Task: estimate the r²SCAN result for a Zn atom (bonded to 5 O; 3.47 Å from the defect) at interstitial H (charge -1; as H on metal; nearest metals Zn at 1.7 Å, In at 1.9 Å, Zn at 2.7 Å, Zn at 2.8 Å and Zn at 3.0 Å) in amorphous In-Zn oxide (In:Zn = 1:5) (remark: not checked against measurements; a learned potential made the glass; usually not the lowest form at this charge; includes a lasting rearrangement of the glass; without the cell's charged background, about 0.2 eV higher per unit of positive charge; with the core hole its sign may differ).
Answer: initial-state ΔBE(Zn 1s) vs. the Zn mean in the defect-free film -0.33 eV and defect-induced initial-state shift in the Zn 1s binding energy of the same atom -0.06 eV

Task: estimate the r²SCAN result for a Zn atom (bonded to 5 O; to 4 O without the defect; 3.85 Å from the defect) at interstitial H (charge -1; as H on metal; nearest metals Zn at 1.6 Å, Zn at 1.6 Å, Ga at 2.7 Å, Ga at 3.0 Å and Ga at 3.4 Å) in Ga-Zn-O in the amorphous phase (Ga:Zn at. ratio 1:1) (remark: not checked against measurements; a learned potential made the glass; usually not the lowest form at this charge; includes a lasting rearrangement of the glass; without the cell's charged background, about 0.2 eV higher per unit of positive charge; with the core hole its sign may differ).
Answer: initial-state ΔBE(Zn 1s) vs. the Zn mean in the defect-free film 0.45 eV and defect-induced initial-state shift in the Zn 1s binding energy of the same atom 0.32 eV

Q: What does r²SCAN give for a Zn atom (neighbours O at 1.92, 1.98 and 2.01 Å; H at 1.75 Å; nearest metal Zn at 2.68 Å; 1.75 Å from the defect) at an O vacancy holding one H (charge -1; as H on metal; the missing O was bonded to 1 In and 3 Zn; nearest metals Zn at 2.0 Å, Zn at 2.2 Å, In at 2.2 Å, Zn at 2.4 Å and Zn at 3.2 Å) in amorphous In-Ga-Zn oxide (In:Ga:Zn = 2:1:3) (remark: not checked against measurements; a learned potential made the glass; it may ionize in a larger cell; metals trap two of the electrons, and in HSE06 such forms are almost never as stable as charge +1; without the cell's charged background, about 0.2 eV higher per unit of positive charge; with the core hole its sign may differ)?
A: The initial-state ΔBE(Zn 1s) vs. the Zn mean in the defect-free film is 0.39 eV and the defect-induced initial-state shift in the Zn 1s binding energy of the same atom is 0.81 eV.

Q: What does r²SCAN give for a Zn atom (bonded to 5 O; to 4 O without the defect; 2.28 Å from the defect) at an O vacancy (charge +2; the missing O was bonded to 3 In and 1 Zn; nearest metals In at 2.0 Å, Zn at 2.3 Å, In at 2.4 Å, In at 2.7 Å and In at 3.5 Å) in In-Zn-O in the amorphous phase (In:Zn at. ratio 1:3) (remark: not checked against measurements; a learned potential made the glass; includes a lasting rearrangement of the glass; without the cell's charged background, about 0.2 eV higher per unit of positive charge; with the core hole its sign may differ)?
A: The initial-state ΔBE(Zn 1s) vs. the Zn mean in the defect-free film is -0.04 eV and the defect-induced initial-state shift in the Zn 1s binding energy of the same atom is -0.24 eV.

Task: estimate the r²SCAN result for a Zn atom (bonded to 4 O; 2.53 Å from the defect) at interstitial H (charge +1; as a hydroxyl; nearest metals Zn at 2.5 Å, Zn at 2.5 Å, In at 2.6 Å, Zn at 2.9 Å and Zn at 2.9 Å) in amorphous In-Zn oxide (In:Zn = 1:1) (remark: not checked against measurements; a learned potential made the glass; without the cell's charged background, about 0.2 eV higher per unit of positive charge; with the core hole its sign may differ).
Answer: initial-state ΔBE(Zn 1s) vs. the Zn mean in the defect-free film 0.24 eV and defect-induced initial-state shift in the Zn 1s binding energy of the same atom 0.21 eV

Task: estimate the r²SCAN result for a Zn atom (bonded to 3 O; to 4 O without the defect; 2.37 Å from the defect) at an O vacancy (charge +2; the missing O was bonded to 1 Ga and 3 Zn; nearest metals Ga at 2.1 Å, Zn at 2.4 Å, Zn at 2.4 Å, Zn at 2.6 Å and Zn at 3.3 Å) in amorphous Ga-Zn oxide (Ga:Zn = 1:2) (remark: not checked against measurements; a learned potential made the glass; includes a lasting rearrangement of the glass; without the cell's charged background, about 0.2 eV higher per unit of positive charge; with the core hole its sign may differ).
Answer: initial-state ΔBE(Zn 1s) vs. the Zn mean in the defect-free film 0.31 eV and defect-induced initial-state shift in the Zn 1s binding energy of the same atom 0.45 eV

Q: What does r²SCAN give for a Zn atom (bonded to 4 O; to 5 O without the defect; 3.70 Å from the defect) at an O vacancy holding two H (charge 0; as two H on metals; the missing O was bonded to 2 In and 2 Zn; nearest metals In at 2.0 Å, Zn at 2.0 Å, Zn at 2.2 Å, In at 2.7 Å and Ga at 3.3 Å) in InGaZnO4 (amorphous, quench rate = 3 K/ps) (remark: not checked against measurements; a learned potential made the glass; with the core hole its sign may differ)?
A: The initial-state ΔBE(Zn 1s) vs. the Zn mean in the defect-free film is 0.15 eV and the defect-induced initial-state shift in the Zn 1s binding energy of the same atom is 0.31 eV.

Q: What does r²SCAN give for a Zn atom (bonded to 4 O; 3.92 Å from the defect) at an O vacancy with two H 4.1 and 4.2 Å away (charge 0; as two H on metals; the missing O was bonded to 4 In; the metals nearest to the vacant site are In at 2.3 Å, In at 2.6 Å, In at 2.6 Å, In at 2.8 Å and Zn at 3.0 Å) in In-Zn-O in the amorphous phase (In:Zn at. ratio 1:2) (remark: not checked against measurements; a learned potential made the glass; with the core hole its sign may differ)?
A: The initial-state ΔBE(Zn 1s) vs. the Zn mean in the defect-free film is 0.04 eV and the defect-induced initial-state shift in the Zn 1s binding energy of the same atom is -0.22 eV.

Q: What does r²SCAN give for a Zn atom (bonded to 4 O; to 5 O without the defect; 3.64 Å from the defect) at an O vacancy (charge +2; the missing O was bonded to 1 In, 1 Ga and 1 Zn; nearest metals Ga at 1.8 Å, Zn at 2.1 Å, In at 2.4 Å, Zn at 3.3 Å and In at 3.4 Å) in amorphous In-Ga-Zn oxide (In:Ga:Zn = 5:1:3) (remark: not checked against measurements; a learned potential made the glass; without the cell's charged background, about 0.2 eV higher per unit of positive charge; with the core hole its sign may differ)?
A: The initial-state ΔBE(Zn 1s) vs. the Zn mean in the defect-free film is 0.01 eV and the defect-induced initial-state shift in the Zn 1s binding energy of the same atom is 0.23 eV.

Task: estimate the r²SCAN result for a Zn atom (bonded to 4 O; 3.54 Å from the defect) at an O vacancy holding one H (charge -1; as H on metal; the missing O was bonded to 1 In, 1 Ga and 2 Zn; nearest metals Zn at 1.9 Å, Zn at 2.0 Å, Ga at 2.0 Å, In at 2.2 Å and Zn at 2.8 Å) in amorphous 1:3:6 indium-gallium-zinc oxide (remark: not checked against measurements; a learned potential made the glass; it may ionize in a larger cell; metals trap two of the electrons, and in HSE06 such forms are almost never as stable as charge +1; without the cell's charged background, about 0.2 eV higher per unit of positive charge; with the core hole its sign may differ).
Answer: initial-state ΔBE(Zn 1s) vs. the Zn mean in the defect-free film -0.33 eV and defect-induced initial-state shift in the Zn 1s binding energy of the same atom -0.07 eV

Task: estimate the r²SCAN result for a Zn atom (bonded to 4 O; 3.85 Å from the defect) at interstitial H (charge +1; as a hydroxyl; nearest metals Zn at 2.4 Å, Zn at 2.4 Å, Zn at 2.5 Å, Zn at 2.5 Å and Zn at 2.7 Å) in Ga-Zn-O in the amorphous phase (Ga:Zn at. ratio 1:5) (remark: not checked against measurements; a learned potential made the glass; without the cell's charged background, about 0.2 eV higher per unit of positive charge; with the core hole its sign may differ).
Answer: initial-state ΔBE(Zn 1s) vs. the Zn mean in the defect-free film -0.02 eV and defect-induced initial-state shift in the Zn 1s binding energy of the same atom 0.09 eV

Task: estimate the r²SCAN result for a Zn atom (bonded to 4 O; 3.56 Å from the defect) at interstitial H (charge +1; as a hydroxyl; nearest metals Ga at 2.4 Å, In at 2.5 Å, Ga at 2.5 Å, Ga at 2.8 Å and Ga at 3.0 Å) in amorphous 2:3:1 indium-gallium-zinc oxide (remark: not checked against measurements; a learned potential made the glass; includes a lasting rearrangement of the glass; without the cell's charged background, about 0.2 eV higher per unit of positive charge; with the core hole its sign may differ).
Answer: initial-state ΔBE(Zn 1s) vs. the Zn mean in the defect-free film -0.24 eV and defect-induced initial-state shift in the Zn 1s binding energy of the same atom 0.15 eV